Y5Hg2Te2 in Cmce by r2SCAN+rVV10, with independent particles -> film extinction coefficient at 193 nm 1.92, index of refraction of the film at 193 nm 1.65
ScRu3Al2 in P-3m1 by r2SCAN, with independent particles -> film extinction coefficient at 193 nm 2.22, index of refraction of the film at 193 nm 1.40
FeSi-type ZrSb by r2SCAN+rVV10, with independent particles -> film extinction coefficient at 193 nm 2.62, index of refraction of the film at 193 nm 1.55, thickness needed to block 193 nm light to OD 3 41 nm
CsZnBi in P4/nmm, #129 by r2SCAN+rVV10, with independent particles -> film extinction coefficient at 193 nm 1.58, index of refraction of the film at 193 nm 0.75
bcc iron in Im-3m, #229 by r2SCAN, with independent particles -> film extinction coefficient at 193 nm 1.54, index of refraction of the film at 193 nm 0.81, thickness needed to block 193 nm light to OD 3 74 nm
Bi3Se4Br in C2/m, #12 by r2SCAN+rVV10 with the gap of HSE06, with independent particles -> film extinction coefficient at 193 nm 2.00, index of refraction of the film at 193 nm 0.88
Sr3CaSi8 in R32 by r2SCAN, with independent particles -> film extinction coefficient at 193 nm 2.15, index of refraction of the film at 193 nm 0.96
Ca7Tl3N2 in Cmmm, #65 by r2SCAN, with independent particles -> film extinction coefficient at 193 nm 1.23, index of refraction of the film at 193 nm 1.03, thickness needed to block 193 nm light to OD 3 91 nm
Nd5AsTe4 in I4/mmm, #139 by r2SCAN+rVV10, with independent particles -> film extinction coefficient at 193 nm 2.22, index of refraction of the film at 193 nm 1.76, thickness needed to block 193 nm light to OD 3 48 nm
tetragonal strontium carbide by r2SCAN with the gap of HSE06, with independent particles -> film extinction coefficient at 193 nm 0.61, index of refraction of the film at 193 nm 2.16
PdAg in Pm-3m, #221 by r2SCAN, with independent particles -> film extinction coefficient at 193 nm 1.19, index of refraction of the film at 193 nm 1.05, thickness needed to block 193 nm light to OD 3 94 nm
antiperovskite Co3InN by r2SCAN, with independent particles -> film extinction coefficient at 193 nm 2.05, index of refraction of the film at 193 nm 1.28, thickness needed to block 193 nm light to OD 3 54 nm